DFT results

monoclinic BiInSe2 in Pm by PET-OMAD-S (machine-learned potential) => total energy with respect to the R3m configuration with 40% unlike-atom pairs 45.70 meV per atom
monoclinic BiNaS2 in Pm by r2SCANh (remark: doubtful: it includes the strain energy of another functional's geometry) => total energy with respect to the R3m configuration with 40% unlike-atom pairs 47.90 meV per atom